DFT results

| Crystal | Space group | System | Method | Remark | Result |
|---|---|---|---|---|---|
| methyl-terminated OSG (SiCOH) with Me/Si = 1.0 (Si22C22O33H66 cell) | - | reaction Si-O + H2 → Si-H + H-O of one molecule with one Si-O bond, one representative Si–O–Si bridge (angle 148°, bond to be broken 1.63 Å), attacked Si linked to 3 O and 1 C, leaving O to 2 Si, molecule alongside but not yet reacted | r²SCAN+rVV10 | the glass is a bond-switching model | Bader effective charge of the Si being attacked 3.15 e; QTAIM charge of the leaving O atom -1.65 e; Bader charge on the attacking H atom of the molecule -0.03 e; partial charge (Bader) on the transferred H 0.02 e |
| InGaZnO4 (amorphous, low density, 5.24 g/cm³) | - | Ga atom (bonded to 4 O; 3.97 Å from the defect) at an O vacancy (charge 0; the missing O was bonded to 1 Ga and 2 Zn; nearest metals Ga at 1.4 Å, Zn at 1.6 Å, Zn at 2.4 Å, Zn at 3.2 Å and In at 3.5 Å) | LAK on r²SCAN geometries | such values missed their lab check; a learned potential made the glass | quadrupole interaction constant C_Q of the ⁷¹Ga nucleus 24.8 MHz |
| pristine W(110) | - | reaction Ta(NMe2)5 → Ta(NMe2)4* + NMe2* (Ta(NMe2)5 = pentakis(dimethylamido)tantalum) at a full inhibitor layer of acetic acid (bound by AcOH → C2H3O2* + ½ H2; 7.4 per nm²), less one molecule per cell,, 10 Pa gas pressure, 1.48 nm² cell | transition-state theory on r²SCAN+rVV10 | not checked against measurements; from a constrained structure, not a true saddle; the final products' energy is unknown; the inhibitors move aside, over an unknown barrier; with estimated vibrations | log10(net TOF / s⁻¹) at 150 °C, without competing reactions -80.0; log10(net TOF / s⁻¹) at 250 °C, without competing reactions -65.9; log10(net TOF / s⁻¹) at 350 °C, without competing reactions -56.3 |
| 4H-SiC | - | Rh_Si, at the h site of Si, total magnetic moment 1 μ_B for q = 0 and 2 μ_B for q = -1 | DFT-r2SCAN | such values missed their lab check | reorganisation energy λ for q = 0, starting at the q = -1 equilibrium geometry 0.28 eV; Huang–Rhys factor for lattice relaxation after the charge-state change -1 → 0, evaluated in charge state 0 4.1; effective mode energy in charge state 0, one-dimensional 0/-1 configuration coordinate 58 meV; reorganisation energy λ for q = -1, starting at the q = 0 equilibrium geometry 0.29 eV; Huang–Rhys factor for lattice relaxation after the charge-state change 0 → -1, evaluated in charge state -1 4.0; effective mode energy in charge state -1, one-dimensional 0/-1 configuration coordinate 60 meV |
| a regular Zn-O bond near the interface of amorphous HfO2 on amorphous InGaZn4O7 | - | 1.9 Å into the amorphous InGaZn4O7 from interface 2, total charge 0, reaction: Zn-O + H2 → Zn-H + H-O | DFT-HSE06 | one path at one site in one model; may include a change elsewhere in the stack; not checked against measurements | initial-state energy relative to the isolated neutral site and gas-phase H2 0.22 eV; TS energy referenced to the separated reactants, neutral site and gas-phase H2 0.94 eV; ΔEFS vs. neutral site + H2(g) 0.73 eV |
| supported Mo_4 cluster on bare TiC(100) | - | most favorable adsorption geometry found, cluster unreacted with the surface | r²SCAN+rVV10 | this method missed its lab check; rests on an intact structure that is metastable against reacting with the surface | binding energy of one atom to the rest of the adsorbed cluster, relative to an isolated adatom (positive if bound) 2.63 eV |
| reaction cyclo[CH(SiCl)CHCHCHCH]* → (Cp)* + SiCl* on Ni/Si-terminated NiSi(111) | - | - | harmonic transition-state theory on RPBE//rev-vdW-DF2 | the saddle has no imaginary mode on a rigid slab | decadic logarithm of the forward rate coefficient in s⁻¹ at 200 °C 7.6; decadic logarithm of the forward rate coefficient in s⁻¹ at 300 °C 8.5; decadic logarithm of the forward rate coefficient in s⁻¹ at 400 °C 9.2; log10 of the backward rate constant in site⁻¹ s⁻¹ at 300 °C and unit coverages 0.1 |
| amorphous HfO2 with 6.7 OH per nm² | - | reaction O-H* + InMe3 → O-InMe2* + CH4 (InMe3 = trimethylindium), 1.19 nm² cell, gas at 10 Pa | transition-state theory on r²SCAN+rVV10 | this method missed its lab check on sticking probabilities; one patch of a glass that a learned potential made | log10(net TOF / s⁻¹) at 150 °C, without competing reactions 4.3; log10(net TOF / s⁻¹) at 250 °C, without competing reactions 4.3; log10(net TOF / s⁻¹) at 350 °C, without competing reactions 4.2; log10(net TOF / s⁻¹) at 450 °C, without competing reactions 3.9 |
| amorphous SiO2 with 4.1×10¹⁴ OH/cm² | - | reaction C2H2N3* + H2O → triazole + OH* at a full inhibitor layer of 1,2,4-triazole (bound by triazole + OH* → C2H2N3* + H2O; 3.4 per nm²), 10 Pa gas pressure, 1.45 nm² cell | transition-state theory on rev-vdW-DF2//r²SCAN+rVV10 | r2SCAN+rVV10 missed its lab check on layers' densities and losses; one patch of a glass that a learned potential made; the slab has a lower form | Arrhenius activation energy for reaction from the adsorbed state (250 °C) 0.19 eV; log10 k_fwd (k_fwd in s⁻¹, adsorbed reactant) at 250 °C 11.3; log kb (base 10, backward reaction, s⁻¹) at 250 °C 6.5; Arrhenius activation energy for desorption of the gaseous product at 250 °C 0.47 eV; log10 of the desorption rate constant of the gaseous product in s⁻¹ at 250 °C 12.2; log10 γ (γ = reaction probability per collision) at 250 °C -0.8 |
| (22-41)[1-100] symmetric tilt grain boundary in hcp Ti | - | - | DFT-PBEsol | not checked against measurements; the work of separation may be too high; may not be converged; may depend on the cell's size | work of separation, W_sep 3.79 J m⁻² |
| free-standing (001) slab of polar orthorhombic (Pca21) ZrO2 with 6 cation layers | - | polar axis along c, 1 × (O → 2 Cl) per face per 27 Å² cell, face polarity as cut | r²SCAN+rVV10 | not checked against measurements; the film left that phase as it relaxed, and what it became depends on the search; rough, as the bare film leaves this phase | E(products) − E(reactants) per O replaced by 2 Cl when the clean slab reacts with HCl and liberates H2O -1.327 eV |
| short-circuited IrAl(001)/Al0.67Sc0.33N(0001)/IrAl(001) capacitor with a wurtzite film and Ir-terminated electrodes | - | thickness 8 cation layers, zigzag-chain ordering of the minority cation, IrAl in the CsCl structure strained to the film's in-plane lattice, single domain, abrupt interfaces | PBEsol on r²SCAN+rVV10 geometries | not checked against measurements; the electrode is strained by up to 5.7% | electric field across the film thickness (negative when opposing the polarisation) -2.3 MV/cm |
| C(ads) on the Ir (111) facet | - | C areal density 1.7 nm⁻², minimum-energy site | rev-vdW-DF2 | this method missed its lab check on pure metals | ΔE_ads(C) vs. CH4(g) − 2 H2(g) (< 0 exothermic) 1.47 eV |
| gas-phase ion-pair formation e⁻ + ZnMe(NEt2) → Zn(NEt2)⁺ + CH3⁻ + e⁻ | - | - | ωB97M-V//ωB97X-D3(BJ) | not checked against measurements | thermochemical threshold at 0 K 10.36 eV |
| amorphous InGaZnO_x (In/Ga/Zn molar ratio 3/1/2) | - | O atom (bonded to 2 In and 1 Ga; 2.90 Å from the defect) at an O vacancy holding two H (charge 0; as two H on metals; the missing O was bonded to 4 In; nearest metals In at 1.9 Å, In at 2.2 Å, In at 2.4 Å, In at 2.4 Å and Ga at 3.4 Å) | DFT-r2SCAN | not checked against measurements; a learned potential made the glass; with the core hole its sign may differ | O 1s BE shift (initial state only) vs. mean O BE of the defect-free film -0.29 eV; initial-state contribution to the O 1s binding energy shift, referenced to the same atom with no defect present 0.07 eV |
| vapor-phase conversion of MoO2I2 and CH3 into MoO2I and CH3I by an abstraction mechanism | - | - | ωB97M-V//ωB97X-D3(BJ) | this method missed its lab check on activation energies; the saddle lies below the separated products; part of the path wasn't followed, so the barrier may be higher | transition-state enthalpy at 298 K (relative to the separated reactants, doublet path) 24.7 kJ/mol |
| CH3CO/CoSi2(111) (Si-terminated) | - | - | rev-vdW-DF2 | - | Bader net charge Q_ads -0.72 e; adsorbate-induced work function change, one adsorbate per 1.12 nm² -0.41 eV; highest harmonic vibrational frequency of the adsorbate 3037 cm^-1 |
| K2Cu5Te5 | Cmcm | crystal structure from r²SCAN, cell edges a, b, c in order of increasing length | LAK | without dispersion, so weakly bound layers or chains may lie too far apart | average Fermi velocity 5.44 ×10⁵ m/s |
| gas-phase dissociative ionization e⁻ + TiCl4(PMe3) → TiCl3(PMe3) + Cl⁺ + 2 e⁻ | - | - | r²SCAN-D4//ωB97X-D3(BJ) | not checked against measurements | thermochemical threshold at 0 K 16.61 eV |
| gas-phase dissociative electron attachment e⁻ + iPrNH2 → NHiPr + H⁻ | - | parent molecule: isopropylamine | r²SCAN-D4//ωB97X-D3(BJ) | not checked against measurements | thermochemical threshold at 0 K 3.34 eV |
| amorphous InGaZnO_x (In/Ga/Zn molar ratio 2/1/1) | - | Zn atom (bonded to 4 O at 1.89 to 2.13 Å), melt-quench model no. 5, without defects | LAK on r²SCAN geometries | such values missed their lab check; a learned potential made the glass | ⁶⁷Zn NMR quadrupolar coupling parameter C_Q -26.0 MHz |
| β-Ga2O3(010), hydroxylated, terminal OH 5.8 nm⁻², bridging OH 5.8 nm⁻² | - | reaction O-H* + Zr(NMe2)4 → O-Zr(NMe2)3* + HNMe2 (first ligand exchange), 1.37 nm² supercell | RPBE//r²SCAN+rVV10 | not checked against measurements | reaction energy for the lowest-energy site found, between separated reactants and separated products 0.07 eV |
| zinc-blende InAs | F-43m | - | DFT-PBEsol | the host's gap nearly or wholly closes in this functional | diagonal element of the isotropic on-site force-constant matrix of In 7.9 eV/Å² |
| gas-phase dissociative ionization e⁻ + Ir(hfac)(CO)2 → Ir(CO)2 + hfac⁺ (rearranged) + 2 e⁻ | - | hfac: hexafluoroacetylacetonato | r²SCAN-D4//ωB97X-D3(BJ) | not checked against measurements | thermochemical threshold at 0 K 14.93 eV |